r²SCAN+rVV10 gives the hexagonal BeO (10-10)/cubic SrO (100) interface an ideal work of separation of 0.801 J/m^2, a shortest film–substrate distance of 1.64 Å and an interfacial dipole energy of 2.29 eV. r2SCAN meta-GGA gives CdZnOS in #29 a shear modulus G of 26 GPa and a Young modulus of 71 GPa. dielectric-dependent PBE0 gives 4H-SiC covered by a-Si<sub>0.6</sub>Al<sub>0.4</sub>O<sub>0.72</sub>N<sub>0.72</sub> (remark: a learned potential made the glass) a theoretical energy gap of the insulator of 5.84 eV. r²SCAN+rVV10 with HSE06 band edges predicts that cubic NaCl (110) deposited on hexagonal Si<sub>3</sub>N<sub>4</sub> (10-10), lattice match 2 has a ΔE<sub>v</sub> (film relative to the substrate) of -1.22 eV and a ΔE<sub>c</sub> (film relative to the substrate) of -0.326 eV. r²SCAN+rVV10 predicts that the TiO<sub>2</sub> (101) (I4<sub>1</sub>/amd)/M'-GdTaO<sub>4</sub> (001) interface, lattice match 3 has an ideal work of separation of 1.28 J/m^2, a shortest film–substrate distance of 2.02 Å and an interfacial dipole energy of 0.210 eV. r²SCAN+rVV10 predicts that the TiO<sub>2</sub> (100) (P4<sub>2</sub>/mnm)/monoclinic Ga<sub>2</sub>O<sub>3</sub> (100) interface has an ideal work of separation of 0.714 J/m^2, a shortest film–substrate distance of 1.92 Å and an interfacial dipole energy of 0.551 eV. r²SCAN+rVV10 with HSE06 band edges predicts that orthorhombic YAlO<sub>3</sub> (001) deposited on perovskite GdGaO<sub>3</sub> (100) (remark: 4f levels left out) has a ΔE<sub>v</sub> (film relative to the substrate) of -0.00300 eV and a ΔE<sub>c</sub> (film relative to the substrate) of 1.53 eV. r²SCAN+rVV10 gives P63mc ZnO(10-10) on P63mc GaN(10-10) an ideal work of separation of 3.40 J/m^2, a shortest film–substrate distance of 1.92 Å and an interfacial dipole energy of -0.162 eV. r²SCAN+rVV10 with HSE06 band edges gives R-3c Fe2O3(01-12) on R-3c Ga2O3(01-12), fit 2 a ΔE<sub>v</sub> (film relative to the substrate) of 1.03 eV and a ΔE<sub>c</sub> (film relative to the substrate) of -0.163 eV. HSE06 + SOC predicts that a Ge/SiGe (50% Ge) heterostructure on a (001) Si<sub>0.5</sub>Ge<sub>0.5</sub> substrate has a ΔE<sub>c</sub> (second layer relative to the first layer) of -0.238 eV, a ΔE<sub>v</sub> (first layer relative to the second layer) of 0.525 eV, a theoretical band gap of the first layer of 0.681 eV and a theoretical band gap of the second layer of 0.968 eV. r²SCAN+rVV10 predicts that the hexagonal Ti (0001)/layered LiNbO<sub>2</sub> (0001) interface (remark: this method failed a lab check: work of separation) has an ideal work of separation of 0.922 J/m^2. r²SCAN with HSE06 band edges predicts that TiN on AlAs(110) (remark: this method failed a lab check: a barrier's change between two contacts on one III–V crystal; this method failed a lab check: a barrier's change between two nitrides or other such compounds on Si or Ge) has an n-type barrier height of 0.677 eV and a p-type barrier height of 1.32 eV. r2SCAN meta-GGA predicts that NaLi<sub>2</sub>LuF<sub>6</sub> in #146 has a shear modulus G of 20 GPa and a Young modulus of 53 GPa. r2SCAN meta-GGA predicts that Fe<sub>2</sub>Co<sub>6</sub>H in #225 has a misfit strain for the best simple symmetry-preserving match to hexagonal BN(0001) of 0.70 %. r²SCAN+rVV10 with HSE06 band edges gives Pm-3m BaSnO3(100) on F-43m ZnTe(110) a ΔE<sub>v</sub> (film relative to the substrate) of -2.52 eV and a ΔE<sub>c</sub> (film relative to the substrate) of -1.97 eV. r²SCAN+rVV10 predicts that the cubic BaF<sub>2</sub> (110)/tetragonal Ba<sub>2</sub>ZrO<sub>4</sub> (001) interface has an ideal work of separation of 0.926 J/m^2, a shortest film–substrate distance of 2.61 Å and an interfacial dipole energy of 0.0163 eV. r²SCAN+rVV10 gives Ru (0001) deposited on Y<sub>2</sub>Si<sub>2</sub>O<sub>7</sub> (110) (thortveitite type) (remark: this method failed a lab check: a work of adhesion's change between two substrates) an ideal work of separation of 1.22 J/m^2, an effective work of adhesion min(W<sub>sep</sub>, 2γ_metal) of 1.22 J/m^2 and a contact angle θ of 129 deg. r²SCAN+rVV10 gives P42/mnm GeO2(100) on Imma MgB7(011) an ideal work of separation of 2.00 J/m^2, a shortest film–substrate distance of 1.49 Å and an interfacial dipole energy of 0.493 eV. r²SCAN+rVV10 with HSE06 band edges predicts that cubic ZnSe (100) deposited on cubic PbTiO<sub>3</sub> (100) has a ΔE<sub>v</sub> (film relative to the substrate) of 0.859 eV and a ΔE<sub>c</sub> (film relative to the substrate) of 0.494 eV. r²SCAN+rVV10 predicts that MgI₂(0001) on K₂PtCl₄(100) has an ideal work of separation of 0.162 J/m^2, a shortest film–substrate distance of 3.54 Å and an interfacial dipole energy of 0.436 eV. r²SCAN+rVV10 with HSE06 band edges gives P63/mmc MoSe2(0001) on R-3m Ba3As2O8(0001) a ΔE<sub>v</sub> (film relative to the substrate) of 0.701 eV and a ΔE<sub>c</sub> (film relative to the substrate) of -4.17 eV. r²SCAN+rVV10 gives the tetragonal MoO<sub>2</sub> (001)/orthorhombic TiSi (210) interface an ideal work of separation of 2.64 J/m^2, a shortest film–substrate distance of 1.74 Å and a Φ(film) − Φ(substrate) of -0.167 eV. r²SCAN+rVV10 predicts that the hexagonal Ti (0001)/cubic GaSb (111)B interface, lattice match 3 has a shortest film–substrate distance of 2.72 Å and an interfacial dipole energy of -0.394 eV. r²SCAN+rVV10 predicts that the tetragonal SnO<sub>2</sub> (100)/tetragonal LuVO<sub>4</sub> (110) interface, lattice match 2 has an ideal work of separation of 1.54 J/m^2, a shortest film–substrate distance of 2.12 Å and an interfacial dipole energy of 0.539 eV. r²SCAN with HSE06 band edges predicts that a MoSn gate on a-Al<sub>2</sub>O<sub>3</sub> (remark: a learned potential made the glass; doubtful) has a p-type barrier height of 4.01 eV. r2SCAN meta-GGA gives MgVO<sub>2</sub> in #227 a maximum atomic magnetic moment μ<sub>max</sub> of 2.11 μ_B, a magnetisation μ<sub>0M</sub> of 0.00 T and an energetic preference for ferromagnetism over the lowest-lying alternative ordering of -315.3 meV per magnetic atom. DFT (PBEsol) predicts that BiScHf<sub>2</sub>O<sub>8</sub> in #3 has a mean atomic volume of 12.3 Å3/atom. r²SCAN+rVV10 predicts that the hexagonal MgTe (10-10)/trigonal MgAl<sub>2</sub>C<sub>2</sub> (0001) interface has an ideal work of separation of 0.657 J/m^2, a shortest film–substrate distance of 2.25 Å and an interfacial dipole energy of 1.42 eV. r²SCAN+rVV10 predicts that the tetragonal AlGaAs<sub>2</sub> (001) [zincblende (100)]/zinc-blende BeTe (100) interface, lattice match 2 has an ideal work of separation of 1.91 J/m^2, a shortest film–substrate distance of 2.26 Å and an interfacial dipole energy of -0.277 eV. r2SCAN meta-GGA predicts that HfGe in Cmcm has a formation energy of -0.68 eV per atom. r2SCAN meta-GGA predicts that HfNF in #109 has a theoretical smallest valence-to-conduction band separation at the same k-point of 3.66 eV. r²SCAN+rVV10 with HSE06 band edges predicts that cubic NaCl (110) deposited on α-Zn<sub>2</sub>SiO<sub>4</sub> (11-20) has a ΔE<sub>v</sub> (film relative to the substrate) of -0.842 eV and a ΔE<sub>c</sub> (film relative to the substrate) of 0.992 eV.